First-principles data

1. RhAl (rhodium aluminide) (Pm-3m), Mo_Al: r2SCAN (remark: not checked against measurements) Mo impurity formation energy, referenced to bulk Mo and bulk Al 3.67 eV